DFT results

low-density non-crystalline InGaZnO4 (mass density 5.53 g/cm³), H atom (neighbours Ga at 1.68 Å (which has 3 O), In at 1.92 Å (4 O); nearest O at 2.67 and 2.71 Å) at an O vacancy holding one H (charge 0; as H on metal; the missing O was bonded to 3 In and 1 Ga; nearest metals In at 1.9 Å, Zn at 2.1 Å, In at 2.3 Å, Ga at 3.0 Å and Ga at 3.5 Å) by r²SCAN (remark: not checked against measurements; a learned potential made the glass; this form is never the stable one in HSE06) -> ¹H a_iso 7.6 MHz, ¹H HFCC (smallest-magnitude principal component) 6.4 MHz, ¹H A-tensor principal value (middle by absolute value) 6.8 MHz, principal hyperfine parameter Aii of ¹H (largest in magnitude) 9.6 MHz